First-principles data

crystal & space group & functional & density of electronic states g(E) within roughly 0.2 eV on either side of the Fermi level [states/eV per atom] & avg. Fermi velocity v_F [10⁵ m/s] \\
\hline
ZnLi2 & R3m, No. 160 & rev-vdW-DF2 & 0.400 & 8.060 \\